Formula; Symmetry; Case; Theory; Remark; Result
monoclinic SrZnSb; C2/m; -; r2SCAN+rVV10; -; "rms displacement along one axis at 298 K (Sr) 0.109 Å; rms displacement along one axis at 298 K (Zn) 0.117 Å; rms displacement along one axis at 298 K (Sb) 0.100 Å"
half-Heusler MgCuSb; F-43m; -; PBEsol + spin-orbit coupling; -; highest phonon energy 33 meV
orthorhombic SnVS₃; Pnma; -; r2SCAN+rVV10; -; "vibrational free energy (50 K) 36 meV/atom; vibrational free energy (100 K) 32 meV/atom; vibrational free energy (200 K) 14 meV/atom; vibrational free energy (298 K) -14 meV/atom; vibrational free energy (600 K) -143 meV/atom; vibrational free energy (1000 K) -372 meV/atom"
Ho2S3; P21/m; -; r2SCAN; -; "electron Frohlich coupling 1.58; electron polaron binding 58 meV; electron polaron mass 0.80 m_e; hole Frohlich coupling 1.92; hole polaron binding 71 meV; hole polaron mass 1.3 m_e"
trigonal MgZn₂P₂; P3̄m1; -; HSE06 + spin-orbit coupling; -; "undoped conductivity over relaxation time (600 K) 8.1e-05 ×10¹⁸ per Ω m s; undoped conductivity over relaxation time (900 K) 0.0082 ×10¹⁸ per Ω m s"
cubic ZnMn₂Se₄; Fd3̄m; -; PBEsol; -; "current weighted mean free path at 300 K 2.6 nm; currents spin polarisation towards the majority 19 %"
Fe15Co; Pm-3m; -; PBEsol; -; resistivity at 300 K 10.0 μΩ cm
monoclinic BiRuO₄; Pc; -; r2SCAN; without LO-TO splitting; highest zone-center phonon frequency 708 cm⁻¹
tetragonal ordered CuGa₀.₅Al₀.₅S₂; I4̄; -; r2SCAN; -; "highest phonon frequency 469 cm-1; highest longitudinal phonon frequency at gamma 469 cm-1; mean phonon frequency 235 cm-1; Debye temperature of the mean phonon frequency 450 K; widest phonon gap 48 cm-1; zero point energy 43.7 meV/atom"
rhombohedral Sr₂CuO₂F; R3̄m; -; r2SCAN; without LO-TO splitting; highest zone-center phonon frequency 644 cm⁻¹
hexagonal LaCuO₂; P6₃/mmc; T = 600 K; r2SCAN; -; "median free path (heat carriers) 42 nm; median speed (heat carriers) 2.8 km/s; median lifetime (heat carriers) 15 ps"
orthorhombic ordered InAs₀.₂₅P₀.₇₅; Amm2; conduction electrons; HSE06 + spin-orbit coupling; -; "Seebeck coefficient at 300 K (doping 1e+18 per cm³) -170 μV/K; Seebeck coefficient at 300 K (doping 1e+19 per cm³) -52 μV/K"
orthorhombic Pt₃Si; -; T = 300 K; r2SCAN; -; "median free path (heat carriers) 3.5 nm; median speed (heat carriers) 1.3 km/s; median lifetime (heat carriers) 2.5 ps"
rhombohedral Ta₃Sb(PO₄)₆; R3; -; r2SCAN; -; "refractive indices for light polarised (across c) 1.808; refractive indices for light polarised (along c) 1.776"
cubic HoCu₄Ag; F4̄3m; -; r2SCAN; -; highest phonon energy 35 meV
NbOBr2; C2; -; r2SCAN+rVV10 and r2SCAN; signs depend on the cell's orientation; "piezoelectric strain coefficient (d14) 1.1 pC/N; piezoelectric strain coefficient (d16) -1.4 pC/N; piezoelectric strain coefficient (d21) 8.9 pC/N; piezoelectric strain coefficient (d22) -32.6 pC/N; piezoelectric strain coefficient (d23) 3.6 pC/N; piezoelectric strain coefficient (d25) 2.2 pC/N"
triclinic Y₃AgO₆; P1̄; positive charge carriers (holes); r2SCAN + spin-orbit coupling; The undoped crystal's own electrons and holes change the coefficient by 10 μV/K or more up to 10¹⁸ per cm³ at 900 K, and the second set's often at heavier doping and lower temperature too. Those values hang on the gap, and on giving electrons and holes the same relaxation time. r2SCAN usually makes a gap too narrow. HSE06 gives these bands a gap of 2.47 eV; "highest power factor over relaxation time (300 K) 22 ×10¹⁰ W/(m K² s); highest power factor over relaxation time (600 K) 33 ×10¹⁰ W/(m K² s); highest power factor over relaxation time (900 K) 36 ×10¹⁰ W/(m K² s)"
trigonal LuCuS₂; P3m1; T = 300 K; r2SCAN; -; "median free path (heat carriers) 74 nm; median speed (heat carriers) 2.2 km/s; median lifetime (heat carriers) 28 ps"
rhombohedral AgBi₂RhO₆; R3; -; HSE06 + spin-orbit coupling; -; "undoped Seebeck coefficient (a, 600 K) -281 μV/K; undoped Seebeck coefficient (a, 900 K) -208 μV/K; undoped Seebeck coefficient (c, 600 K) -433 μV/K; undoped Seebeck coefficient (c, 900 K) -304 μV/K"
Na4OI2; I4/mmm; -; r2SCAN; -; formation energy -1.46 eV per atom
La2ZrO5; Pnma; -; r2SCAN; -; static dielectric constant 24.6
tetragonal La₂Ag₂O₂SeS; P4mm; -; r2SCAN; -; "mean phonon frequency (Ag) 76 cm-1; mean phonon frequency (La) 131 cm-1; mean phonon frequency (O) 367 cm-1; mean phonon frequency (Se) 126 cm-1; mean phonon frequency (S) 191 cm-1"
orthorhombic CeScS₃; Pnma; T = 300 K; r2SCAN; -; "median free path (heat carriers) 29 nm; median speed (heat carriers) 2.4 km/s; median lifetime (heat carriers) 10 ps"
perovskite InCrO₃; -; -; r2SCAN+U and HSE06; -; highest polar longitudinal frequency 736 cm-1